Computed values

Formula; Symmetry; System; Functional; Remark; Result
Ga2 La1 Mg6; P4/mmm; C interstitial; r2SCAN; -; "binding energy of a single interstitial C atom -0.88 eV; volume occupied by a single inserted C atom 2.8 Å³; change in total magnetic moment of the cell on adding one C atom 0.00 μB"
C2 Hf2 Nb1; C2/c; C interstitial; r2SCAN; -; "binding energy of a single interstitial C atom 2.14 eV; volume occupied by a single inserted C atom -0.4 Å³; change in total magnetic moment of the cell on adding one C atom 0.00 μB"
Pd15InBi4; P4/mmm; interstitial C; r2SCAN; -; "binding energy of a single interstitial C atom -2.07 eV; volume occupied by a single inserted C atom 10.9 Å³; change in total magnetic moment of the cell on adding one C atom 0.00 μB"
ordered InAs0.75P0.25; Pmm2; C interstitial; r2SCAN+rVV10; may include the filling of a band; binding energy of a single interstitial C atom -4.23 eV
Au2 In4 La1; Pnma; C interstitial; r2SCAN; -; "binding energy of a single interstitial C atom -2.62 eV; volume occupied by a single inserted C atom 19.5 Å³; change in total magnetic moment of the cell on adding one C atom 0.00 μB"
Cu4 Ge1; I4/m; C interstitial; r2SCAN; -; "binding energy of a single interstitial C atom -2.92 eV; volume occupied by a single inserted C atom 10.5 Å³; change in total magnetic moment of the cell on adding one C atom 0.00 μB"
WPt2; Immm; interstitial C; r2SCAN; -; "binding energy of a single interstitial C atom -2.32 eV; volume occupied by a single inserted C atom 8.0 Å³; change in total magnetic moment of the cell on adding one C atom 0.00 μB"
La3Mg5; Cmmm; interstitial C; r2SCAN; -; "binding energy of a single interstitial C atom 0.12 eV; volume occupied by a single inserted C atom -21.0 Å³; change in total magnetic moment of the cell on adding one C atom 0.00 μB"
Be1 Ni2 Si1; Fm-3m; C interstitial; r2SCAN; -; "binding energy of a single interstitial C atom -2.89 eV; volume occupied by a single inserted C atom 10.4 Å³; change in total magnetic moment of the cell on adding one C atom 0.00 μB"
Zr2AlN MAX phase; -; C interstitial; r2SCAN; -; "binding energy of a single interstitial C atom -0.64 eV; volume occupied by a single inserted C atom 5.2 Å³; change in total magnetic moment of the cell on adding one C atom 0.00 μB"
L12 TiAl3; Pm-3m; interstitial C; r2SCAN; -; "binding energy of a single interstitial C atom -1.13 eV; volume occupied by a single inserted C atom 7.0 Å³; change in total magnetic moment of the cell on adding one C atom 0.00 μB"
Hf5 N4; R-3m; C interstitial; r2SCAN; -; "binding energy of a single interstitial C atom 2.68 eV; volume occupied by a single inserted C atom 3.0 Å³; change in total magnetic moment of the cell on adding one C atom 0.00 μB"